hybrid DFT (HSE06) predicts that the N_O defect in a-In-Ga-Zn-O with a cation ratio of In:Ga:Zn = 4:2:3 (remark: a learned potential made the glass; not checked against measurements, and a related check on crystals missed; a single hole may be bound too weakly) has a standard deviation over sites of the effective correlation energy U of 0.50 eV.
HSE06 (relaxed in HSE06) gives interstitial oxygen in low-density amorphous InGaZnO₄ (4.75 g/cm³) (remark: a learned potential made the glass; not checked against measurements, and a related check on crystals missed) a standard deviation over sites of the effective correlation energy U of 0.44 eV.